Cl atom at the [1$\bar{2}$10]-axis symmetric tilt grain boundary on the (10$\bar{1}$2) plane of hcp Ru, area per solute atom of 0.69 nm² | RPBE (remark: the same calculation in r2SCAN missed its lab check) | segregation energy at the preferred site with respect to the substitutional position in bulk Ru (negative = exothermic) -0.91 eV